Calculated properties

amorphous Si3N4 with 4.3 NH2 and 4.3 NH per nm², tetraisopropoxohafnium adsorbed, 2.33 nm² cell by transition-state theory on ωB97M-V//r2SCAN+rVV10 (remark: not checked against measurements; one patch of a glass that a learned potential made; the slab has a lower form) -> Arrhenius E_a for molecular desorption at 250 °C 2.20 eV, log10 k_des (k_des in s⁻¹) for desorption of the intact molecule at 150 °C -2.8, log10 k_des (k_des in s⁻¹) for desorption of the intact molecule at 250 °C 2.3, log10 k_des (k_des in s⁻¹) for desorption of the intact molecule at 350 °C 5.7, log10 k_des (k_des in s⁻¹) for desorption of the intact molecule at 450 °C 8.1
amorphous SiO2 with 4.1 OH per 100 Å² of surface, ZrCl4 adsorbed on a full inhibitor layer of (dimethylamino)trimethylsilane (bound by SiMe3(NMe2) + H* → SiC3H9* + C2H7N; 2.8 per nm²), 1.45 nm² cell by transition-state theory on optB88-vdW//r2SCAN+rVV10 (remark: not checked against measurements; one patch of a glass that a learned potential made; the slab has a lower form; with estimated vibrations) -> Arrhenius E_a for molecular desorption at 250 °C 0.58 eV, log10 k_des (k_des in s⁻¹) for desorption of the intact molecule at 150 °C 9.4, log10 k_des (k_des in s⁻¹) for desorption of the intact molecule at 250 °C 10.8, log10 k_des (k_des in s⁻¹) for desorption of the intact molecule at 350 °C 11.6